Relaxed structures from a DFT study of Ga at the coincidence interface of Mo(001) with TiN(001)

They can include metastable forms and reference structures, such as a clean host or a free molecule. Learned potentials proposed many of the starting structures, and made any amorphous part.

A periodic cell (GaMo73N36Ti36), relaxed in r2SCAN with the first 26 atoms held:
146
Lattice="6.3013 6.3013 0 -6.3013 6.3013 0 -0.3913 -0.3913 23.6406" pbc="T T T"
Ti 0.128 2.231 19.224
N -2.032 6.373 19.151
Ti 2.118 4.221 19.257
N -4.114 4.291 19.339
Ti 0.077 6.375 19.267
Ti -2.03 8.482 19.267
Ti 2.101 8.51 19.252
Ti 0.106 10.506 19.252
Ti -2.035 4.213 19.351
N 0.045 4.298 19.352
N 4.235 4.281 19.358
N 2.178 6.338 19.358
Ti -4.191 6.37 19.351
Ti 4.269 6.372 19.354
N 0.043 8.448 19.354
N -4.107 8.45 19.352
N 0.029 0.049 19.465
N -2.054 2.132 19.465
Mo -3.588 4.816 21.495
Mo -0.289 4.812 21.5
Mo 2.977 5.08 21.509
Mo -3.592 8.115 21.5
Mo -0.277 8.128 21.508
Mo -0.518 1.585 21.584
Mo 3.044 7.966 21.555
Mo -0.438 11.449 21.555
Mo 0.07 2.173 0.99
Mo -3.086 5.319 0.98
Mo 0.057 5.322 0.972
Mo 3.194 5.297 0.975
Mo -3.082 8.461 0.974
Mo 0.049 8.454 0.974
Mo 3.191 8.47 0.997
Mo 0.066 11.596 0.996
Mo -1.518 3.747 2.528
Mo 1.635 3.738 2.542
Mo -4.659 6.886 2.527
Mo -1.516 6.889 2.521
Mo 1.626 6.884 2.526
Mo -1.52 10.03 2.527
Mo 1.631 10.035 2.54
Mo 4.783 6.885 2.586
Mo 0.062 2.165 4.114
Mo -3.092 5.313 4.139
Mo 0.062 5.32 4.121
Mo 3.207 5.31 4.123
Mo -3.084 8.467 4.123
Mo 0.058 8.462 4.141
Mo 3.201 8.464 4.144
Mo 0.059 11.606 4.143
Mo -1.529 3.742 5.664
Mo 1.642 3.746 5.707
Mo -4.664 6.874 5.664
Mo -1.522 6.884 5.701
Mo 1.641 6.892 5.693
Mo 4.772 6.876 5.686
Mo -1.512 10.045 5.695
Mo 1.64 10.044 5.707
Mo 0.055 2.159 7.18
Mo -3.085 5.318 7.311
Mo 3.215 5.317 7.263
Mo 0.058 5.361 7.271
Mo -3.044 8.462 7.269
Mo 0.063 8.468 7.259
Mo 3.178 8.476 7.3
Mo 0.072 11.583 7.301
Mo -1.362 3.645 8.734
Ga 1.525 3.625 8.748
Mo -4.76 7.04 8.732
Mo 4.904 7.007 8.736
Mo -1.595 6.811 8.897
Mo 1.73 6.764 8.884
Mo -1.641 10.133 8.884
Mo 1.731 10.134 8.877
Mo 0.067 8.473 9.957
Mo -0.019 2.082 10.563
Mo 0.104 5.64 10.615
Mo -2.777 8.508 10.605
Mo 2.866 8.464 10.614
Mo 0.06 11.271 10.612
Mo -2.189 4.384 11
Mo 2.299 4.407 11.05
Mo -4.023 6.214 11.001
Mo 4.126 6.229 11.013
Ti 0.064 8.466 12.524
N 0.058 6.353 12.809
N -2.052 8.463 12.805
N 2.168 8.459 12.835
N 0.054 10.571 12.836
N 0.051 2.154 12.896
Ti 0.053 0.114 12.975
Ti -1.989 2.157 12.976
Ti 2.095 2.156 12.983
Ti -4.207 4.198 13.004
Ti 0.052 4.199 12.983
N -2.047 4.265 13.016
N 2.16 4.264 13.04
N -4.141 6.358 13.016
Ti -1.98 6.426 12.976
Ti 2.103 6.422 13.001
N 4.26 6.363 13.04
Ti -1.983 10.505 12.999
Ti -2.041 4.256 15.043
Ti -4.149 6.363 15.043
N -2.044 6.361 15.031
Ti 0.06 6.39 15.043
Ti -2.014 8.465 15.043
N 0.059 8.463 15.031
N -2.055 2.16 15.087
Ti 0.056 2.16 15.122
N -4.141 4.263 15.069
N 0.055 4.274 15.074
Ti 2.153 4.256 15.065
N 4.26 4.264 15.068
N -6.244 6.35 15.088
N 2.161 6.363 15.069
Ti 4.264 6.365 15.076
N -4.13 8.459 15.073
Ti 2.131 8.464 15.076
Ti 0.058 10.535 15.075
Ti 0.041 0.057 17.247
Ti -2.046 2.144 17.246
N 0.057 2.161 17.189
Ti -4.125 4.28 17.179
N -2.045 4.25 17.206
Ti 0.037 4.283 17.195
N 2.158 4.261 17.184
Ti 4.259 4.287 17.198
N -4.155 6.361 17.207
Ti -2.049 6.356 17.183
N 0.064 6.365 17.179
Ti 2.183 6.363 17.197
N 4.262 6.366 17.228
Ti -4.123 8.442 17.194
Ti 0.045 8.449 17.198
N -2.04 8.47 17.179
N 2.159 8.463 17.184
N 0.058 10.563 17.183
Mo 1.242 3.344 23
Mo -1.909 3.367 23.027
Mo -5.038 6.495 23.027
Mo -1.914 6.492 22.953
Mo 1.223 6.498 22.99
Mo -1.907 9.628 22.991
Mo 1.232 9.636 23.001
Mo 4.384 6.488 23.182

A periodic cell (GaMo73N36Ti36), relaxed in r2SCAN with the first 26 atoms held:
146
Lattice="6.3013 6.3013 0 -6.3013 6.3013 0 -0.3913 -0.3913 23.6406" pbc="T T T"
Ti 0.128 2.231 19.224
N -2.032 6.373 19.151
Ti 2.118 4.221 19.257
N -4.114 4.291 19.339
Ti 0.077 6.375 19.267
Ti -2.03 8.482 19.267
Ti 2.101 8.51 19.252
Ti 0.106 10.506 19.252
Ti -2.035 4.213 19.351
N 0.045 4.298 19.352
N 4.235 4.281 19.358
N 2.178 6.338 19.358
Ti -4.191 6.37 19.351
Ti 4.269 6.372 19.354
N 0.043 8.448 19.354
N -4.107 8.45 19.352
N 0.029 0.049 19.465
N -2.054 2.132 19.465
Mo -3.588 4.816 21.495
Mo -0.289 4.812 21.5
Mo 2.977 5.08 21.509
Mo -3.592 8.115 21.5
Mo -0.277 8.128 21.508
Mo -0.518 1.585 21.584
Mo 3.044 7.966 21.555
Mo -0.438 11.449 21.555
Mo 0.066 2.173 0.993
Mo -3.088 5.319 0.975
Mo 0.053 5.322 0.97
Mo 3.192 5.3 0.98
Mo -3.082 8.461 0.976
Mo 0.047 8.454 0.974
Mo 3.19 8.472 0.992
Mo 0.063 11.596 0.996
Mo -1.523 3.746 2.549
Mo 1.631 3.74 2.52
Mo -4.663 6.885 2.535
Mo -1.52 6.888 2.509
Mo 1.622 6.886 2.539
Mo -1.522 10.031 2.529
Mo 1.63 10.037 2.536
Mo 4.778 6.887 2.576
Mo 0.055 2.165 4.115
Mo -3.097 5.313 4.122
Mo 0.049 5.32 4.12
Mo 3.201 5.311 4.139
Mo -3.089 8.464 4.135
Mo 0.054 8.462 4.14
Mo 3.198 8.468 4.129
Mo 0.054 11.606 4.143
Mo -1.529 3.744 5.709
Mo 1.643 3.743 5.663
Mo -4.664 6.878 5.67
Mo -1.528 6.893 5.691
Mo 1.635 6.884 5.704
Mo 4.773 6.871 5.681
Mo -1.528 10.046 5.704
Mo 1.623 10.044 5.696
Mo 0.06 2.157 7.182
Mo -3.1 5.32 7.27
Mo 3.2 5.315 7.307
Mo 0.053 5.36 7.268
Mo -3.065 8.476 7.3
Mo 0.046 8.468 7.258
Mo 3.159 8.463 7.267
Mo 0.042 11.584 7.3
Ga -1.409 3.627 8.745
Mo 1.479 3.645 8.732
Mo -4.789 7.007 8.731
Mo 4.874 7.039 8.738
Mo -1.611 6.768 8.888
Mo 1.708 6.807 8.89
Mo -1.613 10.129 8.879
Mo 1.756 10.131 8.882
Mo 0.056 8.476 9.963
Mo 0.123 2.087 10.56
Mo 0.02 5.65 10.628
Mo -2.755 8.468 10.612
Mo 2.88 8.499 10.616
Mo 0.054 11.272 10.611
Mo -2.184 4.4 11.045
Mo 2.299 4.388 11.002
Mo -4.01 6.223 11.003
Mo 4.135 6.217 11.008
Ti 0.057 8.465 12.528
N 0.059 6.352 12.809
N -2.051 8.46 12.819
N 2.169 8.46 12.822
N 0.058 10.571 12.836
N 0.059 2.153 12.895
Ti 0.061 0.114 12.974
Ti -1.983 2.153 12.981
Ti 2.102 2.158 12.977
Ti -4.203 4.201 12.999
Ti 0.065 4.197 12.984
N -2.044 4.262 13.031
N 2.163 4.264 13.024
N -4.144 6.361 13.027
Ti -1.985 6.423 12.989
Ti 2.1 6.423 12.991
N 4.257 6.357 13.029
Ti -1.98 10.501 13.002
Ti -2.039 4.253 15.048
N -2.045 6.36 15.038
Ti 0.061 6.389 15.04
Ti -2.015 8.466 15.049
N 0.06 8.463 15.03
N -2.054 2.159 15.086
Ti 0.06 2.159 15.122
N -4.141 4.263 15.067
N 0.057 4.274 15.075
Ti 2.154 4.256 15.061
N 4.26 4.265 15.07
N -6.243 6.35 15.087
Ti -4.149 6.363 15.055
N 2.162 6.363 15.062
Ti 4.265 6.365 15.063
N -4.13 8.459 15.074
Ti 2.131 8.463 15.069
Ti 0.059 10.535 15.075
Ti 0.041 0.057 17.247
Ti -2.046 2.143 17.243
N 0.056 2.16 17.189
N -2.044 4.249 17.207
Ti -4.125 4.278 17.18
Ti 0.039 4.283 17.195
N 2.159 4.263 17.184
Ti 4.26 4.288 17.197
N -4.154 6.36 17.207
Ti -2.047 6.355 17.184
N 0.066 6.365 17.178
Ti 2.183 6.363 17.194
N 4.262 6.366 17.226
Ti -4.123 8.444 17.197
Ti 0.046 8.449 17.199
N -2.039 8.47 17.18
N 2.159 8.462 17.182
N 0.059 10.563 17.183
Mo -1.913 6.494 22.948
Mo 1.24 3.347 22.991
Mo -1.91 3.367 23.037
Mo -5.038 6.498 23.028
Mo 1.222 6.499 22.994
Mo -1.908 9.629 22.988
Mo 1.231 9.639 23.002
Mo 4.383 6.489 23.178

A periodic cell (GaMo73N36Ti36), relaxed in r2SCAN with the first 26 atoms held:
146
Lattice="6.3013 6.3013 0 -6.3013 6.3013 0 -0.3913 -0.3913 23.6406" pbc="T T T"
Ti 0.128 2.231 19.224
N -2.032 6.373 19.151
Ti 2.118 4.221 19.257
N -4.114 4.291 19.339
Ti 0.077 6.375 19.267
Ti -2.03 8.482 19.267
Ti 2.101 8.51 19.252
Ti 0.106 10.506 19.252
Ti -2.035 4.213 19.351
N 0.045 4.298 19.352
N 4.235 4.281 19.358
N 2.178 6.338 19.358
Ti -4.191 6.37 19.351
Ti 4.269 6.372 19.354
N 0.043 8.448 19.354
N -4.107 8.45 19.352
N 0.029 0.049 19.465
N -2.054 2.132 19.465
Mo -3.588 4.816 21.495
Mo -0.289 4.812 21.5
Mo 2.977 5.08 21.509
Mo -3.592 8.115 21.5
Mo -0.277 8.128 21.508
Mo -0.518 1.585 21.584
Mo 3.044 7.966 21.555
Mo -0.438 11.449 21.555
Mo 0.07 2.167 0.991
Mo -3.085 5.314 0.978
Mo 0.058 5.319 0.97
Mo 3.197 5.294 0.979
Mo -3.079 8.457 0.973
Mo 0.051 8.45 0.974
Mo 3.193 8.465 0.993
Mo 0.066 11.592 0.994
Mo -1.515 3.738 2.523
Mo 1.638 3.733 2.518
Mo -4.658 6.88 2.523
Mo -1.513 6.883 2.505
Mo 1.628 6.88 2.525
Mo -1.517 10.025 2.527
Mo 1.633 10.031 2.531
Mo 4.785 6.879 2.574
Mo 0.064 2.157 4.117
Mo -3.089 5.305 4.132
Mo 0.062 5.314 4.123
Mo 3.209 5.304 4.133
Mo -3.082 8.456 4.13
Mo 0.059 8.457 4.139
Mo 3.203 8.455 4.133
Mo 0.06 11.598 4.138
Mo -1.517 3.733 5.662
Mo 1.649 3.738 5.67
Mo -4.661 6.875 5.66
Mo -1.516 6.878 5.682
Mo 1.64 6.878 5.693
Mo 4.778 6.867 5.688
Mo -1.515 10.033 5.712
Mo 1.638 10.032 5.689
Mo 0.071 2.147 7.194
Mo -3.084 5.302 7.282
Mo 0.061 5.344 7.274
Mo 3.209 5.306 7.285
Mo -3.061 8.446 7.286
Mo 0.059 8.456 7.268
Mo 3.176 8.457 7.273
Mo 0.072 11.58 7.287
Mo -1.386 3.608 8.736
Mo 1.51 3.612 8.742
Mo -4.743 6.965 8.73
Mo 4.909 7.009 8.746
Mo -1.584 6.798 8.838
Mo 1.727 10.105 8.833
Mo 1.737 6.782 8.88
Mo -1.617 10.132 8.897
Mo 0.057 8.47 10.006
Mo 0.026 2.185 10.551
Mo -2.758 8.478 10.575
Mo 0.04 11.274 10.579
Mo 0.046 5.72 10.662
Mo 2.805 8.478 10.658
Mo -2.15 4.362 10.986
Mo 2.288 4.386 11.003
Ga -3.988 6.203 10.993
Mo 4.136 6.227 11.008
Ti 0.065 8.459 12.55
N 0.048 6.35 12.829
N -2.056 8.459 12.814
N 2.171 8.47 12.843
N 0.059 10.576 12.832
N 0.064 2.147 12.883
Ti 0.076 0.098 12.983
Ti 2.115 2.142 12.988
Ti -1.982 2.163 12.974
Ti 0.055 4.197 12.977
Ti -4.2 4.256 12.982
N -2.047 4.265 13.021
N 2.158 4.265 13.026
Ti -2.039 6.418 12.971
Ti 2.101 6.421 13.012
N 4.256 6.363 13.03
Ti -1.979 10.499 12.978
N -4.167 6.383 13.097
Ti -2.048 4.261 15.039
N -2.043 6.362 15.035
Ti 0.056 6.387 15.033
Ti -2.016 8.464 15.037
N 0.058 8.464 15.026
N -2.053 2.162 15.086
Ti 0.056 2.162 15.116
N -4.143 4.261 15.064
N 0.054 4.272 15.073
Ti 2.158 4.259 15.059
N 4.261 4.263 15.062
N -6.248 6.351 15.091
Ti -4.144 6.358 15.098
N 2.158 6.365 15.069
Ti 4.26 6.363 15.061
N -4.132 8.464 15.077
Ti 2.133 8.469 15.06
Ti 0.058 10.536 15.063
Ti 0.035 0.057 17.247
Ti -2.046 2.143 17.244
N 0.056 2.161 17.192
Ti -4.125 4.273 17.19
N -2.045 4.25 17.204
Ti 0.039 4.282 17.194
N 2.159 4.263 17.183
Ti 4.259 4.29 17.203
N -4.155 6.36 17.224
Ti -2.042 6.354 17.19
N 0.065 6.366 17.179
Ti 2.182 6.364 17.19
N 4.261 6.367 17.224
Ti -4.124 8.446 17.195
N -2.039 8.471 17.177
Ti 0.045 8.451 17.2
N 2.157 8.463 17.18
N 0.058 10.562 17.18
Mo -1.912 6.492 22.945
Mo 1.243 3.343 22.989
Mo -1.908 3.367 23.026
Mo -5.037 6.494 23.025
Mo 1.224 6.496 22.988
Mo -1.905 9.626 22.991
Mo 1.235 9.634 22.997
Mo 4.385 6.486 23.176

A periodic cell (GaMo73N36Ti36), relaxed in r2SCAN with the first 26 atoms held:
146
Lattice="6.3013 6.3013 0 -6.3013 6.3013 0 -0.3913 -0.3913 23.6406" pbc="T T T"
Ti 0.128 2.231 19.224
N -2.032 6.373 19.151
Ti 2.118 4.221 19.257
N -4.114 4.291 19.339
Ti 0.077 6.375 19.267
Ti -2.03 8.482 19.267
Ti 2.101 8.51 19.252
Ti 0.106 10.506 19.252
Ti -2.035 4.213 19.351
N 0.045 4.298 19.352
N 4.235 4.281 19.358
N 2.178 6.338 19.358
Ti -4.191 6.37 19.351
Ti 4.269 6.372 19.354
N 0.043 8.448 19.354
N -4.107 8.45 19.352
N 0.029 0.049 19.465
N -2.054 2.132 19.465
Mo -3.588 4.816 21.495
Mo -0.289 4.812 21.5
Mo 2.977 5.08 21.509
Mo -3.592 8.115 21.5
Mo -0.277 8.128 21.508
Mo -0.518 1.585 21.584
Mo 3.044 7.966 21.555
Mo -0.438 11.449 21.555
Mo 0.069 2.172 0.989
Mo -3.086 5.319 0.974
Mo 0.056 5.323 0.969
Mo 3.196 5.298 0.977
Mo -3.079 8.459 0.97
Mo 0.05 8.454 0.967
Mo 3.192 8.47 0.991
Mo 0.066 11.597 0.991
Mo -1.518 3.745 2.517
Mo 1.636 3.739 2.507
Mo -4.66 6.885 2.516
Mo -1.515 6.888 2.503
Mo 1.626 6.886 2.521
Mo -1.518 10.03 2.521
Mo 1.632 10.036 2.53
Mo 4.783 6.885 2.564
Mo 0.06 2.163 4.116
Mo -3.091 5.313 4.128
Mo 0.059 5.321 4.119
Mo 3.209 5.311 4.129
Mo -3.084 8.463 4.12
Mo 0.058 8.462 4.125
Mo 3.201 8.464 4.128
Mo 0.06 11.605 4.128
Mo 1.642 3.746 5.643
Mo -4.661 6.881 5.649
Mo -1.522 3.744 5.651
Mo -1.517 6.887 5.691
Mo 1.637 6.887 5.693
Mo 4.777 6.88 5.669
Mo -1.517 10.041 5.694
Mo 1.634 10.038 5.697
Mo 0.064 2.165 7.197
Mo 0.058 8.462 7.242
Mo -3.088 5.314 7.273
Mo 3.212 5.312 7.271
Mo 0.059 5.353 7.274
Mo -3.051 8.463 7.272
Mo 3.173 8.463 7.275
Mo 0.06 11.577 7.276
Mo -1.437 3.659 8.682
Mo 1.57 3.671 8.667
Mo -4.742 6.961 8.677
Mo 4.868 6.972 8.694
Mo -1.591 6.814 8.878
Mo 1.711 6.811 8.873
Mo -1.595 10.116 8.876
Mo 1.714 10.116 8.873
Mo 0.059 8.465 10.004
Ga 0.093 2.187 10.47
Mo 0.06 5.645 10.599
Mo -2.779 8.462 10.585
Mo 2.854 8.459 10.615
Mo 0.056 11.263 10.612
Mo -2.191 4.395 10.986
Mo 2.297 4.407 10.99
Mo -4.011 6.21 10.988
Mo 4.117 6.219 10.995
Ti 0.061 8.463 12.568
N 0.058 6.345 12.821
N -2.061 8.461 12.817
N 2.174 8.459 12.839
N 0.055 10.578 12.84
Ti 0.057 0.126 12.993
Ti -1.977 2.16 12.993
N 0.053 2.156 12.976
Ti 2.091 2.162 12.994
Ti -4.207 4.197 13.008
Ti 0.059 4.193 12.995
N -2.049 4.266 13.01
N 2.164 4.266 13.021
N -4.14 6.356 13.011
Ti -1.98 6.426 12.988
Ti 2.096 6.422 13.007
N 4.254 6.357 13.023
Ti -1.982 10.498 13.004
Ti -2.036 4.253 15.038
Ti -4.152 6.367 15.039
N -2.046 6.358 15.037
Ti 0.059 6.389 15.044
Ti -2.015 8.464 15.044
N 0.059 8.463 15.034
N -2.056 2.16 15.096
N -4.14 4.265 15.069
N 0.055 4.276 15.083
Ti 2.15 4.253 15.056
N 4.257 4.266 15.068
N -6.244 6.349 15.097
N 2.163 6.361 15.069
Ti 4.267 6.369 15.056
N -4.129 8.46 15.082
Ti 2.13 8.463 15.069
Ti 0.057 10.535 15.069
Ti 0.058 2.161 15.154
Ti 0.042 0.054 17.246
Ti -2.05 2.144 17.247
N 0.056 2.16 17.207
Ti -4.127 4.278 17.178
N -2.045 4.25 17.209
Ti 0.039 4.285 17.197
N 2.159 4.262 17.186
Ti 4.26 4.287 17.198
N -4.155 6.36 17.209
Ti -2.05 6.355 17.185
N 0.065 6.366 17.179
Ti 2.182 6.364 17.197
N 4.261 6.366 17.227
Ti -4.121 8.443 17.196
Ti 0.046 8.45 17.204
N -2.039 8.47 17.179
N 2.158 8.463 17.183
N 0.059 10.562 17.182
Mo -1.911 6.494 22.944
Mo 1.242 3.345 22.984
Mo -1.908 3.369 23.023
Mo -5.037 6.497 23.022
Mo 1.223 6.499 22.986
Mo -1.906 9.629 22.986
Mo 1.233 9.637 22.997
Mo 4.385 6.488 23.171

A slab (GaMo73N36Ti36), relaxed in r2SCAN with the first 26 atoms held:
146
Lattice="6.3013 6.3013 0 -6.3013 6.3013 0 0 0 35.49" pbc="T T F"
Ti 0.128 2.231 12.841
N -2.032 6.373 12.768
Ti 2.118 4.221 12.874
Ti 0.077 6.375 12.884
Ti -2.03 8.482 12.884
Ti 2.101 8.51 12.869
Ti 0.106 10.506 12.869
Ti -2.035 4.213 12.968
N -4.114 4.291 12.956
N 0.045 4.298 12.969
N 4.235 4.281 12.975
N 2.178 6.338 12.975
Ti -4.191 6.37 12.968
Ti 4.269 6.372 12.971
N 0.043 8.448 12.971
N -4.107 8.45 12.969
N 0.029 0.049 13.082
N -2.054 2.132 13.082
Mo -3.588 4.816 15.112
Mo -0.289 4.812 15.117
Mo 2.977 5.08 15.126
Mo -3.592 8.115 15.117
Mo -0.277 8.128 15.126
Mo -0.518 1.585 15.201
Mo 3.044 7.966 15.172
Mo -0.438 11.449 15.172
N 0.052 2.156 6.526
N -2.043 4.259 6.495
N 2.16 4.264 6.509
N -4.146 6.362 6.495
N 0.057 6.362 6.498
N 4.258 6.362 6.512
N -2.044 8.463 6.498
N 2.162 8.458 6.517
N 0.053 10.567 6.517
Ti 0.056 0.059 6.684
Ti -2.045 2.161 6.684
Ti 2.158 2.158 6.675
Ti -4.143 4.262 6.677
Ti 0.055 4.262 6.675
Ti 4.256 4.261 6.678
Ti -2.045 6.361 6.652
Ti 2.158 6.36 6.679
Ti 0.055 8.46 6.673
N -2.045 6.361 8.646
N 0.056 0.06 8.691
N -2.043 2.16 8.691
Ti 0.06 2.164 8.718
N 2.158 2.157 8.674
N -4.142 4.264 8.68
Ti -2.045 4.257 8.668
N 0.053 4.262 8.674
Ti 2.15 4.254 8.69
N 4.259 4.261 8.678
Ti -4.149 6.361 8.668
Ti 0.061 6.362 8.676
N 2.157 6.363 8.679
Ti 4.259 6.363 8.691
Ti -2.043 8.465 8.676
N 0.055 8.46 8.669
Ti 2.151 8.468 8.702
Ti 0.062 10.557 8.701
Ti 0.039 0.058 10.831
Ti -2.046 2.143 10.833
N 0.057 2.162 10.809
N -2.043 4.249 10.831
Ti -4.121 4.285 10.79
Ti 0.038 4.279 10.782
N 2.156 4.259 10.807
Ti 4.254 4.294 10.809
Ti -2.057 6.348 10.798
N -4.156 6.362 10.831
N 0.064 6.363 10.81
Ti 2.19 6.358 10.807
Ti -4.126 8.443 10.781
N -2.042 8.47 10.81
Ti 0.047 8.452 10.769
N 2.159 8.463 10.813
N 0.058 10.563 10.813
N 4.263 6.367 10.853
Mo 1.242 3.347 16.613
Mo -1.913 6.491 16.561
Mo 1.224 6.499 16.61
Mo -1.906 9.627 16.606
Mo 1.232 9.637 16.62
Mo -1.91 3.365 16.651
Mo -5.041 6.496 16.651
Mo 4.383 6.487 16.805
Mo -3.482 4.926 18.235
Mo -0.338 4.929 18.227
Mo 2.8 4.906 18.233
Mo -3.477 8.068 18.228
Mo -0.343 8.061 18.234
Mo 2.796 8.078 18.244
Mo -0.328 11.202 18.248
Mo -0.326 1.778 18.257
Mo 1.238 3.342 19.79
Mo -1.914 3.352 19.8
Mo -5.057 6.493 19.797
Mo -1.913 6.495 19.761
Mo 1.23 6.491 19.79
Mo -1.916 9.636 19.78
Mo 1.236 9.644 19.798
Mo 4.388 6.492 19.852
Mo -0.342 1.77 21.392
Mo -3.488 4.918 21.386
Mo -0.341 4.921 21.378
Mo 2.809 4.915 21.388
Mo -3.487 8.067 21.38
Mo -0.34 8.068 21.397
Mo 2.811 8.069 21.379
Mo -0.339 11.216 21.388
Mo 1.233 3.345 22.947
Mo -5.069 6.49 22.948
Mo -1.917 6.493 22.933
Mo -1.917 9.643 22.938
Mo -1.921 3.342 22.958
Mo 1.234 6.497 22.968
Mo 4.382 6.492 22.974
Mo 1.232 9.639 22.97
Mo -0.365 1.768 24.53
Mo -3.487 4.905 24.519
Mo -0.35 4.93 24.518
Mo 2.811 4.928 24.518
Mo -3.47 8.067 24.518
Mo 2.802 8.068 24.497
Mo -0.35 11.206 24.519
Mo -0.333 8.067 24.561
Mo 1.233 3.341 26.075
Mo -5.069 6.49 26.074
Mo -1.934 6.468 26.092
Mo 1.256 6.476 26.139
Mo -1.933 9.668 26.092
Mo 1.257 9.657 26.139
Mo -1.929 3.331 26.163
Mo 4.372 6.504 26.165
Mo 2.849 8.068 27.505
Mo -0.258 1.772 27.631
Mo 2.75 4.808 27.595
Mo -0.301 4.867 27.594
Mo -3.544 5.02 27.598
Ga -0.389 8.067 27.596
Mo -0.297 11.273 27.594
Mo -3.542 8.065 27.671
Mo 1.249 3.36 28.972
Mo -5.045 6.477 28.968

A slab (GaMo73N36Ti36), relaxed in r2SCAN with the first 26 atoms held:
146
Lattice="6.3013 6.3013 0 -6.3013 6.3013 0 0 0 35.49" pbc="T T F"
Ti 0.128 2.231 12.841
N -2.032 6.373 12.768
Ti 2.118 4.221 12.874
Ti 0.077 6.375 12.884
Ti -2.03 8.482 12.884
Ti 2.101 8.51 12.869
Ti 0.106 10.506 12.869
Ti -2.035 4.213 12.968
N -4.114 4.291 12.956
N 0.045 4.298 12.969
N 4.235 4.281 12.975
N 2.178 6.338 12.975
Ti -4.191 6.37 12.968
Ti 4.269 6.372 12.971
N 0.043 8.448 12.971
N -4.107 8.45 12.969
N 0.029 0.049 13.082
N -2.054 2.132 13.082
Mo -3.588 4.816 15.112
Mo -0.289 4.812 15.117
Mo 2.977 5.08 15.126
Mo -3.592 8.115 15.117
Mo -0.277 8.128 15.126
Mo -0.518 1.585 15.201
Mo 3.044 7.966 15.172
Mo -0.438 11.449 15.172
N 0.052 2.156 6.526
N -2.043 4.259 6.495
N 2.16 4.264 6.509
N -4.146 6.362 6.495
N 0.057 6.361 6.499
N 4.257 6.362 6.512
N -2.044 8.463 6.498
N 2.162 8.458 6.517
N 0.053 10.567 6.517
Ti 0.056 0.06 6.684
Ti -2.045 2.161 6.684
Ti 2.158 2.158 6.675
Ti -4.143 4.262 6.677
Ti 0.055 4.262 6.675
Ti 4.256 4.261 6.678
Ti -2.045 6.361 6.652
Ti 2.158 6.36 6.679
Ti 0.055 8.46 6.673
N -2.045 6.361 8.646
N 0.056 0.06 8.691
N -2.043 2.16 8.691
Ti 0.06 2.164 8.717
N 2.158 2.157 8.674
N -4.142 4.264 8.68
Ti -2.045 4.257 8.668
N 0.053 4.262 8.674
Ti 2.15 4.254 8.69
N 4.259 4.261 8.678
Ti -4.149 6.361 8.668
Ti 0.061 6.362 8.676
N 2.157 6.363 8.679
Ti 4.259 6.363 8.692
Ti -2.043 8.465 8.676
N 0.055 8.46 8.669
Ti 2.151 8.468 8.701
Ti 0.062 10.557 8.701
Ti 0.039 0.058 10.831
Ti -2.046 2.143 10.833
N 0.057 2.162 10.809
N -2.043 4.249 10.832
Ti -4.121 4.285 10.791
Ti 0.037 4.279 10.782
N 2.155 4.259 10.808
Ti 4.254 4.294 10.808
Ti -2.058 6.348 10.799
N -4.156 6.362 10.831
N 0.064 6.363 10.81
Ti 2.19 6.358 10.807
Ti -4.126 8.443 10.782
N -2.042 8.471 10.81
Ti 0.046 8.452 10.77
N 2.158 8.463 10.813
N 0.058 10.563 10.813
N 4.263 6.367 10.853
Mo 1.245 3.349 16.614
Mo -1.913 6.493 16.564
Mo 1.225 6.501 16.613
Mo -1.905 9.631 16.614
Mo 1.234 9.64 16.626
Mo -1.907 3.368 16.654
Mo -5.038 6.499 16.654
Mo 4.385 6.489 16.807
Mo -3.477 4.93 18.233
Mo -0.335 4.936 18.23
Mo 2.805 4.912 18.235
Mo -3.472 8.074 18.23
Mo -0.34 8.067 18.228
Mo 2.799 8.085 18.248
Mo -0.323 11.207 18.248
Mo -0.322 1.785 18.257
Mo -1.907 3.359 19.806
Mo 1.244 3.351 19.794
Mo -5.05 6.501 19.809
Mo -1.906 6.502 19.769
Mo 1.236 6.499 19.794
Mo -1.911 9.643 19.793
Mo 1.242 9.651 19.809
Mo 4.394 6.5 19.853
Mo -0.33 1.779 21.389
Mo -3.481 4.929 21.377
Mo -0.331 4.931 21.381
Mo 2.818 4.927 21.385
Mo -3.48 8.079 21.379
Mo -0.334 8.077 21.375
Mo 2.82 8.08 21.384
Mo -0.329 11.228 21.385
Mo 1.246 3.353 22.941
Mo -1.906 6.504 22.946
Mo -1.907 3.353 22.962
Mo -5.057 6.497 22.973
Mo 1.246 6.51 22.973
Mo 4.396 6.504 22.972
Mo -1.903 9.656 22.957
Mo 1.245 9.652 22.983
Mo -0.341 1.78 24.527
Mo -3.48 4.914 24.517
Mo -0.339 4.949 24.53
Mo 2.829 4.945 24.529
Mo -3.465 8.079 24.526
Mo -0.321 8.088 24.522
Mo 2.811 8.09 24.52
Mo -0.328 11.215 24.517
Mo -1.921 3.346 26.123
Mo 1.246 3.367 26.064
Mo -5.054 6.485 26.134
Mo -1.897 6.495 26.12
Mo 4.389 6.497 26.131
Mo -1.887 9.647 26.12
Mo 1.247 6.537 26.167
Mo 1.248 9.672 26.198
Mo -0.492 8.009 27.541
Mo 2.966 8.029 27.533
Mo -0.317 1.874 27.612
Mo -0.252 4.875 27.592
Mo 2.746 4.86 27.592
Mo -3.442 5.007 27.564
Mo -3.48 8.172 27.613
Mo -0.357 11.304 27.564
Mo 1.248 3.275 28.987
Ga -5.052 6.557 29.008
